Computed values

Compound & Space group & Method & Width of the hyperbolic frequency range [eV] & Absorptive part ε_2 of the interband dielectric function averaged from 800 to 2500 nm \\
\hline
Cu1 Mg2 Pd4 Sb1 & R-3m & r²SCAN & 0.00 & 36 \\
Au1 Pt1 Zn2 & Pmmm & r²SCAN & 0.00 & 22 \\
Ba2 In1 Pt4 Sb3 & P-4m2 & r²SCAN & 0.00 & 27 \\
La1 Pd2 Si1 & Cmcm & r²SCAN & 0.00 & 30 \\
Y2NiPd & Pmn21 & r²SCAN & 0.00 & 36 \\
Cr1 Rh8 & I4/mmm & r²SCAN & 0.00 & 76 \\
Mg2Ag2Ga3 & C2/m & r²SCAN & 0.00 & 46 \\
Ca5 Ga1 Pd2 & I4/mcm & r²SCAN & 0.00 & 39 \\
Ga1 Pd4 Sc5 & P4/mmm & r²SCAN & 0.00 & 28 \\
alpha-PdBi2 & C2/m & r²SCAN & 0.00 & 50 \\
Al2 Ga1 Sr2 & C2/m & r²SCAN & 0.00 & 23 \\
HfTiSn & P-62m & r²SCAN & 0.00 & 34 \\
Au7 Ca2 Mg1 & P-4m2 & r²SCAN & 0.00 & 36 \\
Al1 Nb14 Ti1 & P4/mmm & r²SCAN & 0.00 & 55 \\
Ag1 Au2 Y4 & R-3m & r²SCAN & 0.00 & 38 \\
Cu1 In1 Y1 & P63/mmc & r²SCAN & 0.00 & 23 \\
La2Au2Sn & Immm & r²SCAN & 0.00 & 32 \\
Ga2 Mg1 Mn1 & P4/mmm & r²SCAN & 0.00 & 49 \\
Ag1 Se5 Y6 & C2/m & r²SCAN & 0.00 & 31 \\
La2 Pd1 Rh3 Sn4 & P-4m2 & r²SCAN & 0.00 & 34 \\
Nb14 Pt1 Ta1 & Cmmm & r²SCAN & 0.00 & 51 \\
Ga2 Ir1 Ti3 & P4/mmm & r²SCAN & 0.00 & 40 \\
Pt1 Sr1 Zn2 & R3m & r²SCAN & 0.00 & 33 \\
Al3 Au4 Ge1 Sr2 & P-4m2 & r²SCAN & 0.00 & 48 \\
Pd1 Pt1 Zn4 & C2/m & r²SCAN & 0.00 & 19 \\
Al5 Ca1 Pt1 & P4/mmm & r²SCAN & 0.00 & 24 \\
Ca2Ni4InGe3 & P-4m2 & r²SCAN & 0.00 & 35 \\
Ga3 Ni2 Ru1 & P4/mmm & r²SCAN & 0.00 & 25 \\
Ba3 In1 Zn1 & Cmcm & r²SCAN+rVV10 & 0.00 & 31 \\
Ag5 Ba2 In5 & Amm2 & r²SCAN & 0.00 & 41 \\
ytterbium oxyselenide & P-3m1 & r²SCAN & 0.17 & 3.3 \\
Au6 Ba2 Cu1 In1 & C2/m & r²SCAN & 0.00 & 31 \\